4H-SiC (No. 186), O–O defect pair (OC–OC), 4H polytype, charge -1, C1 symmetry, local vibrational mode: the only one found about its light atoms, in a phonon gap by r²SCAN (remark: its lab check passed, but had no case like this) => harm. freq. 683 cm^-1, harmonic frequency with ¹⁸O replacing ¹⁶O at both O sites of the defect 670 cm^-1, harmonic wavenumber with ¹³C in place of ¹²C at one nearby C 673 cm^-1
vitreous GeSe2, reaction Ge-Se + HBr → Ge-Br + H-Se of one molecule with one Ge-Se bond, attack at the Ge of one GeSe2 unit, 2.44 Å bond picked for low final-state energy, leaving Se shared by 2 Ge with a bridging angle of 94° by r2SCAN on r2SCAN+rVV10 geometries (remark: the same calculation in r2SCAN+rVV10 missed its lab check on reaction energies; a learned potential made the glass) => reaction energy relative to the gas-phase molecule and the pristine glass (negative = exothermic) 0.08 eV
a-InGaO (In:Ga = 2:1), In atom (bonded to 5 O; 3.84 Å from the defect) at interstitial H (charge +1; as a hydroxyl; nearest metals In at 2.3 Å, Ga at 2.4 Å, Ga at 2.7 Å, In at 3.0 Å and In at 3.2 Å) by LAK on r2SCAN geometries (remark: such values missed their lab check, which had only other elements; a learned potential made the glass) => C_Q(¹¹⁵In) 264 MHz
gas-phase reaction Y(NMe2)3 + H2O → Y(NMe2)2(OH) + HNMe2 by PBE0-D3(BJ) (remark: not checked against measurements) => entropy change of the reaction at 298 K and 1 bar 34 J/(mol K)